Calculated properties

MoTaS4 (space group P-3m1) was studied in DFT (PBE), where its DOS within ~0.4 eV of EF equals 0.317 states/eV per atom.